Calculations on CpH adsorbed on Mo/Si-terminated tetragonal MoSi2(110) with rev-vdW-DF2 yield a ΔZPE_ads of 0.03 eV, a Bader net charge Q_ads of -1.43 e, a Δφ on adsorption at 1.25 nm² per adsorbate of -0.36 eV and an ω_max of the adsorbate (harmonic) of 3078 1/cm.
Calculations on NO* on Si-terminated IrSi(011) (setting with b < a < c) with rev-vdW-DF2 yield a ΔZPE_ads of 0.05 eV, a Bader net charge Q_ads of -1.09 e, a Δφ on adsorption at 1.57 nm² per adsorbate of 0.15 eV and an ω_max of the adsorbate (harmonic) of 855 1/cm.
Calculations on atomic Br adsorbed on Si-terminated C54-TiSi2(111) with rev-vdW-DF2 yield a ΔZPE_ads of 0.02 eV, a Bader net charge Q_ads of -0.56 e, a Δφ on adsorption at 1.36 nm² per adsorbate of 0.11 eV and an ω_max of the adsorbate (harmonic) of 141 1/cm.
Calculations on CHCOH adsorbed on Rh(211) with rev-vdW-DF2 yield a ΔZPE_ads of 0.08 eV, a Bader net charge Q_ads of -0.29 e, a Δφ on adsorption at 1.07 nm² per adsorbate of -0.06 eV and an ω_max of the adsorbate (harmonic) of 3521 1/cm.
With rev-vdW-DF2, we obtain for CH4 on the (10-15) surface of ruthenium a ΔZPE_ads of 0.01 eV, a Bader net charge Q_ads of 0.02 e, a Δφ on adsorption at 1.35 nm² per adsorbate of -0.34 eV and an ω_max of the adsorbate (harmonic) of 3070 1/cm.
With rev-vdW-DF2, we obtain for SiO adsorbed on Si-terminated CoSi2(111) a ΔZPE_ads of 0.05 eV, a Bader net charge Q_ads of -0.65 e, a Δφ on adsorption at 1.12 nm² per adsorbate of 0.11 eV and an ω_max of the adsorbate (harmonic) of 697 1/cm.
With rev-vdW-DF2, we obtain for NHNH on the (321) surface of molybdenum a ΔZPE_ads of 0.05 eV, a Bader net charge Q_ads of -1.00 e, a Δφ on adsorption at 1.11 nm² per adsorbate of -0.47 eV and an ω_max of the adsorbate (harmonic) of 3340 1/cm.
Calculations on O2 adsorbed on Co(0001) with rev-vdW-DF2 (remark: some starts fell apart, so it may be short-lived) yield a ΔZPE_ads of 0.03 eV, a Bader net charge Q_ads of -0.77 e, a Δφ on adsorption at 0.85 nm² per adsorbate of 0.57 eV and an ω_max of the adsorbate (harmonic) of 969 1/cm.
Calculations on Al(CH2CHCH2)(C2H5)2 adsorbed on the Al/Rh termination of RhAl(110) with rev-vdW-DF2 yield a ΔZPE_ads of 0 eV, a Bader net charge Q_ads of 0.07 e, a Δφ on adsorption at 1.01 nm² per adsorbate of -0.73 eV and an ω_max of the adsorbate (harmonic) of 3079 1/cm.
Calculations on C2H4 on Si-terminated tetragonal WSi2(112) with rev-vdW-DF2 yield a ΔZPE_ads of 0.07 eV, a Bader net charge Q_ads of -1.16 e, a Δφ on adsorption at 1.24 nm² per adsorbate of -0.27 eV and an ω_max of the adsorbate (harmonic) of 3006 1/cm.
With rev-vdW-DF2, we obtain for Al(C2H5)3/γ-TiAl(110) (Al-terminated) (remark: some starts fell apart, so it may be short-lived) a ΔZPE_ads of 0.01 eV, a Bader net charge Q_ads of -0.81 e, a Δφ on adsorption at 1.37 nm² per adsorbate of -0.32 eV and an ω_max of the adsorbate (harmonic) of 3006 1/cm.
Calculations on adsorbed Al(N(CH3)2)3 on the aluminum-terminated (100) surface of RuAl with rev-vdW-DF2 yield a ΔZPE_ads of 0.04 eV, a Bader net charge Q_ads of -0.51 e, a Δφ on adsorption at 1.61 nm² per adsorbate of -0.25 eV and an ω_max of the adsorbate (harmonic) of 3007 1/cm.
Calculations on AlCl3 adsorbed on the Al/Sc termination of Al3Sc(111) with rev-vdW-DF2 yield a ΔZPE_ads of 0 eV, a Bader net charge Q_ads of -1.03 e, a Δφ on adsorption at 1.16 nm² per adsorbate of 0.63 eV and an ω_max of the adsorbate (harmonic) of 495 1/cm.
Calculations on the H2/TiSi(210) adsorption system (Si-terminated surface, crystal axes chosen so that b < c < a) with rev-vdW-DF2 yield a ΔZPE_ads of 0.13 eV, a Bader net charge Q_ads of -0.08 e, a Δφ on adsorption at 0.97 nm² per adsorbate of -0.14 eV and an ω_max of the adsorbate (harmonic) of 3514 1/cm.
With rev-vdW-DF2, we obtain for CH3 adsorbed on Al-terminated Al3Ta(110) a ΔZPE_ads of 0.13 eV, a Bader net charge Q_ads of -0.73 e, a Δφ on adsorption at 1.4 nm² per adsorbate of 0.20 eV and an ω_max of the adsorbate (harmonic) of 3001 1/cm.
With rev-vdW-DF2, we obtain for HI adsorbed on the Al/Co termination of CoAl(110) a ΔZPE_ads of 0.03 eV, a Bader net charge Q_ads of 0.05 e, a Δφ on adsorption at 0.91 nm² per adsorbate of -0.58 eV and an ω_max of the adsorbate (harmonic) of 1908 1/cm.
Calculations on CH3Cl on the (110) surface of tungsten with rev-vdW-DF2 yield a ΔZPE_ads of 0.02 eV, a Bader net charge Q_ads of -0.03 e, a Δφ on adsorption at 1.14 nm² per adsorbate of -0.74 eV and an ω_max of the adsorbate (harmonic) of 3087 1/cm.
With rev-vdW-DF2, we obtain for BH2N(C(CH3)(NCH3))(CH3) adsorbed on the Ni(111) surface a ΔZPE_ads of 0.01 eV, a Bader net charge Q_ads of -0.24 e, a Δφ on adsorption at 0.85 nm² per adsorbate of -1.93 eV and an ω_max of the adsorbate (harmonic) of 3084 1/cm.
Calculations on SiH3CH2CHCH2 adsorbed on Ni-terminated δ-Ni2Si(100) (axes b < a < c) with rev-vdW-DF2 yield a ΔZPE_ads of 0.01 eV, a Bader net charge Q_ads of -0.05 e, a Δφ on adsorption at 1.05 nm² per adsorbate of -0.45 eV and an ω_max of the adsorbate (harmonic) of 3111 1/cm.
With rev-vdW-DF2, we obtain for SiH3N(CH3)2(ads) on NiSi2(111) with Si termination a ΔZPE_ads of 0.06 eV, a Bader net charge Q_ads of -0.05 e, a Δφ on adsorption at 1.15 nm² per adsorbate of -1.08 eV and an ω_max of the adsorbate (harmonic) of 3028 1/cm.
With rev-vdW-DF2, we obtain for AlI adsorbed on Al/Ir-terminated IrAl(110) a ΔZPE_ads of 0.05 eV, a Bader net charge Q_ads of 1.10 e, a Δφ on adsorption at 1.02 nm² per adsorbate of 0.08 eV and an ω_max of the adsorbate (harmonic) of 462 1/cm.
With rev-vdW-DF2, we obtain for SiCl3I* on Si-terminated PtSi(011) (setting with b < a < c) a ΔZPE_ads of 0.02 eV, a Bader net charge Q_ads of -0.01 e, a Δφ on adsorption at 1.58 nm² per adsorbate of -0.09 eV and an ω_max of the adsorbate (harmonic) of 578 1/cm.
Calculations on NiCp2 adsorbed on Ni/Si-terminated NiSi(111) with rev-vdW-DF2 yield a ΔZPE_ads of 0.05 eV, a Bader net charge Q_ads of -0.96 e, a Δφ on adsorption at 1.54 nm² per adsorbate of -0.48 eV and an ω_max of the adsorbate (harmonic) of 3158 1/cm.
With rev-vdW-DF2, we obtain for BF3 on the (111) surface of iridium a ΔZPE_ads of 0.01 eV, a Bader net charge Q_ads of -0.05 e, a Δφ on adsorption at 1.03 nm² per adsorbate of -0.04 eV and an ω_max of the adsorbate (harmonic) of 1390 1/cm.